Computed values

1. PtSi (space group Pnma): DFT (r2SCAN) bulk density of states at the Fermi level 0.222 states/(eV atom)
2. Si(100)-(2×1), with one Cl on each dimer atom, reaction Ru(dmbd)(CO)3 → Ru(dmbd)(CO)2* + CO (Ru(dmbd)(CO)3 = tricarbonyl(2,3-dimethylbutadiene)ruthenium), 1.18 nm² cell, gas at 10 Pa: transition-state theory on optB88-vdW//r2SCAN+rVV10 (remark: r2SCAN+rVV10 missed its lab check on sticking probabilities; the saddle may be that of another motion) Arrhenius activation energy of the reaction from the adsorbed state (250 °C) 1.70 eV, log10 of the rate constant of the reaction from the adsorbed state in s⁻¹ (250 °C) -2.4, log10 of the reverse rate constant in s⁻¹ (250 °C) 9.5, log10 of the reaction probability per collision (250 °C) -14.5
3. pair of neutral Sr and Nb atoms in vacuum, lowest-energy electronic solution found, head-on encounter, energy as ECM: scalar-relativistic ωB97M-V (remark: not checked against measurements) distance of closest approach (at 1000 eV) 0.648 Å, distance of closest approach (at 3000 eV) 0.4639 Å
4. bare Mo(110) surface, N atom (in C2H6N; bonded to 2 C, and to 2 Mo of the surface) of the adsorbed product of the step SiMe3(NMe2) → SiMe3* + NMe2*, at a coverage of 0.89/nm²: RPBE ΔSCF on r2SCAN+rVV10 geometries (remark: its lab check passed, but had no case like this; the product may have lower forms) core-level N 1s binding energy (from the Fermi level, calibrated to one measured line) 398.49 eV
5. reaction Rh(EtCp)* → Rh(cyclo[C(CHCH3)CHCHCHCH])* + H* on Rh(111) precovered with 3.0 I per nm², slab area 1.01 × 10⁻¹⁴ cm² per cell: rev-vdW-DF2 (remark: this method missed its lab check on clean surfaces' barriers) activation barrier from the adsorbed reactant 0.86 eV, reverse activation barrier from the separately adsorbed products 1.04 eV, energy of the transition state less that on the clean surface, both relative to the gas 0.17 eV
6. the gas-phase dissociation CHFBrI⁺ (rearranged) → CHBrI⁺ + F: ωB97M-V//ωB97X-D3(BJ) (remark: not checked against measurements) dissociation energy at 0 K 2.80 eV
7. Si-Si scission by HF(aq) (Si model cluster: SiF₃-SiH₃), 3 extra explicit H2O, [etchant] = 1 M, associative alternative to the lowest pathway found: DLPNO-CCSD(T)/CBS//B3LYP-D4 plus ωB97M-V/SMD solvation (remark: this method missed its lab check) Gibbs energy barrier at 25 °C (largest rise from the reactants or any minimum reached first) 124.0 kJ/mol
8. MgCp2 adsorbed on 4H-SiC(0001), with one OH on each top Si atom, not dissociated, surface concentration 1.02E14 cm-2: r2SCAN+rVV10 (remark: not checked against measurements; an idealized termination) adsorption energy (negative if bound) -0.50 eV
9. P/MoSi₂(10-11) (atomic adlayer, Si-terminated hexagonal-phase substrate), slab area 1.07 × 10⁻¹⁴ cm² per cell: RPBE//rev-vdW-DF2 (remark: not checked against measurements) mean formation energy per adsorbate (0.9 per nm², against PH3(g) and H2(g)) -0.94 eV, mean formation energy per adsorbate (3.7 per nm², against PH3(g) and H2(g)) -0.76 eV, mean formation energy per adsorbate (5.6 per nm², against PH3(g) and H2(g)) -0.61 eV
10. diamond-cubic germanium (space group Fd-3m), defect pair of a N substitutional and an O interstitial, +1 charge state, lattice parameters fixed at experimental values: DFT (r2SCAN) (remark: such values missed their lab check; one k-point can split like atoms by about 0.3 eV) initial-state Ge 2p binding-energy shift from the perfect crystal (mean over 2 atoms 4.0 Å from the defect's centre) -0.04 eV, initial-state Ge 2p binding-energy shift from the perfect crystal (mean over 2 atoms 4.1 Å from the defect's centre) 0.27 eV, initial-state Ge 2p binding-energy shift from the perfect crystal (mean over 2 atoms 4.6 Å from the defect's centre) 0.23 eV, initial-state Ge 2p binding-energy shift from the perfect crystal (one atom 5.1 Å from the defect's centre) 0.19 eV
11. pseudomorphic Mg on bare ZrN(100): rev-vdW-DF2 (remark: the same calculation in r2SCAN+rVV10 missed its lab check on wetting) energy per atom to add monolayer 1 from the unstrained bulk metal (negative if it wets) -0.14 eV, energy per atom to add monolayer 2 from the unstrained bulk metal 0.02 eV, energy per atom to add monolayer 3 from the unstrained bulk metal 0.03 eV, change in surface energy from the first monolayer, against the bulk metal -0.22 J/m², binding energy per atom of the first monolayer against free atoms (positive if bound) 1.52 eV
12. rutile-phase TiO₂ with 1 substitutional Ge on the Ti sublattice per 8-formula-unit supercell, Cm phase, epitaxially strained in the (110) plane to match MoO₂, ideal rutile parent axes ordered a ≤ b: PBEsol on r2SCAN+rVV10 geometries (remark: this method missed its lab check; for one orientation of the dopants) optical permittivity along a 6.05, optical permittivity along b 6.05, optical permittivity along c 7.69
13. hydroxylated α-Al₂O₃(0001) with a bridging OH density of 15.3 nm⁻², band of the bend of OH bonded to two Al and Mo (mixed with the bend of OH bonded to two Al; the 4th highest in wavenumber of 4 such; one mode per cell) at the reacting site after the step O-H* + MoOCl4 → O-MoOCl3* + HCl, computational cell 1.4 nm² in area: r2SCAN+rVV10 (remark: the product may have lower forms; less sure, as it couples to atoms that were held) share of the named motion in the band 47 %
14. densified amorphous SiO₂ network, one NH3 molecule, in the ring of 8 Si and 8 O forming one cell's limiting constriction, whose centre lies 1.9 Å from the nearest atom of the undistorted network, shortest contact 1.99 Å for H···O: transition-state theory on r2SCAN+rVV10 (remark: not checked against measurements; the glass is a bond-switching model; may hold only below about 10^5 Pa; uncertain by an order of magnitude or more; a real film may be far more permeable) log10 of the permeability in mol/(m s Pa) (that cell's, dilute gas, 25 °C) -31.1
15. reaction Al(CH3CH(CH2)CH3)2(acac)* → Al(CH3CH(CH2)CH3)2* + acac* on Al-terminated θ-CuAl2(001), acac: acetylacetonate: harmonic transition-state theory on RPBE//rev-vdW-DF2 (remark: the surface itself rearranges; DFT didn't follow the whole path) log10 of the backward rate constant in s⁻¹ (300 °C, per site at unit coverages) 2.2
16. a-Si₃N₄ with an areal density of 4.3 per nm² for NH₂ and 4.3 per nm² for NH, reaction nPrCOOH → C4H7O2* + H* (by O-H scission, opening one of the surface's Si-N bonds; nPrCOOH = butanoic acid), 1.16 nm² of surface per supercell: optB88-vdW//r2SCAN+rVV10 (remark: r2SCAN+rVV10 missed its lab check on barriers; its edge-sharing tetrahedra may be unusually reactive; one patch of a glass that a learned potential made; the slab has a lower form) activation barrier (from the adsorbed state) 0.38 eV, transition-state energy (relative to the separated reactants) -0.80 eV
17. the bcc W(110) / 7 N atoms per nm² / fcc Cu(111) junction, listed from the bottom up, matched at 14:18 surface cells, strained by up to 1.3%, each crystal's close-packed rows turned from the last one's by 6°: RPBE (remark: the same calculation in r2SCAN missed its lab check; an idealized interface; a lower structure may exist) work of separation (at the weakest cut) 1.16 J/m²
18. gas-phase dissociative electron attachment e⁻ + SiMe3F → SiMe3 + F⁻: ωB97M-V//ωB97X-D3(BJ) (remark: not checked against measurements) thermochemical threshold energy at 0 K 3.59 eV
19. polar orthorhombic (Pca21) HfO₂ with Ta on 6.25% of the cation sites and N on 3.12% of the anion sites, stress-free, one SQS (Hf₃₀Ta₂O₆₂N₂), homogeneous switching, polar layers become spacers and spacers become polar: DFT (r2SCAN) (remark: the same calculation in r2SCAN+rVV10 missed its lab check; real films switch at far lower fields) intrinsic coercive field from the path's steepest slope (forward) 19.8 MV/cm, intrinsic coercive field from the path's steepest slope (backward) 16.5 MV/cm
20. amorphous In₂O₃ (a-In₂O₃), O atom (bonded to 4 In; 3.25 Å from the defect) at an O vacancy holding two H (charge +2; as one H on metal and a hydroxyl; the missing O was bonded to 4 In; nearest metals In at 2.0 Å, In at 2.1 Å, In at 2.7 Å, In at 2.8 Å and In at 3.8 Å): DFT (r2SCAN) (remark: not checked against measurements; a learned potential made the glass; without the cell's charged background, about 0.2 eV higher per unit of positive charge; with the core hole its sign may differ) initial-state O 1s binding-energy shift (relative to its element's mean in the defect-free film) 0.10 eV, initial-state O 1s binding-energy shift (relative to the same atom without the defect) 0.01 eV
21. amorphous InGaZnO_x (In/Ga/Zn molar ratio 1/4/1), Ga atom (bonded to 4 O; 3.53 Å from the defect) at an O vacancy holding one H (charge +1; as H on metal; the missing O was bonded to 1 In and 2 Ga; nearest metals Ga at 1.9 Å, In at 2.5 Å, Ga at 2.9 Å, Ga at 2.9 Å and Ga at 3.3 Å): DFT (r2SCAN) (remark: such values missed their lab check; a learned potential made the glass) quadrupole coupling C_Q of ⁷¹Ga 21.2 MHz, field-gradient asymmetry η 0.15
22. one Cr atom on free-standing single-layer h-BN with one missing B atom, under 2% biaxial tensile strain, adsorption minimum, periodically repeated 71-atom sheet: r2SCAN+rVV10 highest filled level relative to the vacuum (on the atom's side) -5.11 eV, lowest empty level relative to the vacuum (on the atom's side) -2.37 eV
23. gas-phase reaction NbMeCl4 → NbCl4 + Me: ωB97M(2)//PBE0-D3(BJ) (remark: not checked against measurements) bond dissociation enthalpy at 298 K 167.9 kJ/mol
24. zinc-blende boron monophosphide (space group F-43m), Ni interstitial, charge state q = 0: HSE06 (partly with r2SCAN force constants) + T-matrix and Boltzmann transport (remark: the same calculation in r2SCAN missed its lab check) lattice thermal conductivity at 300 K (1e17 defects/cm³) 531 W/(m K), lattice thermal conductivity at 300 K (1e18 defects/cm³) 513 W/(m K), lattice thermal conductivity at 300 K (1e19 defects/cm³) 440 W/(m K), lattice thermal conductivity at 300 K (1e20 defects/cm³) 240 W/(m K), lattice thermal conductivity at 300 K (1e21 defects/cm³) 69.9 W/(m K)